Simulation summary

formula  symmetry  system  method  result
Ru5Co7  P-6m2  -  r2SCAN meta-GGA  lattice parameter a 2.619 Å; c lattice constant 24.42 Å
YScO3  Pnma  -  r2SCAN meta-GGA  lattice parameter a 5.713 Å; b-axis lattice constant 7.911 Å; c lattice constant 5.421 Å
Cr₄Al₁₃Si₄  I4̄m2, tetragonal  Ni atom occupying a Si lattice site, 1 in 8  DFT (PBEsol)  lattice parameter a 7.649 Å; c lattice constant 10.81 Å; average distance from the impurity site to the 4 nearest atoms 2.416 Å; relative variation of the volume per atom -0.263 %
Ti2SiAs3  P-4m2  Hf substituting for Ti, 1 in 8  r2SCAN meta-GGA  lattice parameter a 3.537 Å; c lattice constant 7.865 Å; average distance from the impurity site to the 9 nearest atoms 2.756 Å; relative variation of the volume per atom 1.626 %
LaIr  P6₃/mmc, hexagonal  Y atom occupying a La lattice site, 1 in 16  r2SCAN meta-GGA  lattice parameter a 4.471 Å; c lattice constant 5.759 Å; average distance from the impurity site to the 6 nearest atoms 2.914 Å; relative variation of the volume per atom -0.634 %
MgPb3SnS5  R3m  -  r2SCAN meta-GGA  lattice parameter a 4.078 Å; c lattice constant 50.80 Å; mass density 6.297 g/cm³; mean nearest-neighbour distance 2.866 Å; minimum atomic pair distance r_min 2.717 Å
ScRhPtZn  F4̄3m, cubic  -  r2SCAN meta-GGA  lattice parameter a 6.250 Å
L12 AuCu₃  -  Cd atom occupying a Cu lattice site, 1 in 24  r2SCAN meta-GGA  lattice parameter a 3.758 Å; average distance from the impurity site to the 12 nearest atoms 2.730 Å; relative variation of the volume per atom 2.018 %
Nb₄CoP  P4/mcc, tetragonal  B atom occupying a P lattice site, 1 in 4  r2SCAN meta-GGA  lattice parameter a 6.089 Å; c lattice constant 4.964 Å; average distance from the impurity site to the 10 nearest atoms 2.532 Å; relative variation of the volume per atom -1.566 %
NbMo₂  P3̄m1, trigonal  -  r2SCAN meta-GGA  lattice parameter a 4.514 Å; c lattice constant 5.559 Å; mass density 9.641 g/cm³; mean nearest-neighbour distance 2.763 Å; minimum atomic pair distance r_min 2.761 Å
Cu₆Zn  R3̄, rhombohedral  -  r2SCAN meta-GGA  lattice parameter a 6.752 Å; c lattice constant 6.227 Å
CdZn₃S₂Te₂  P3m1, trigonal  -  r2SCAN meta-GGA  lattice parameter a 4.164 Å; c lattice constant 13.57 Å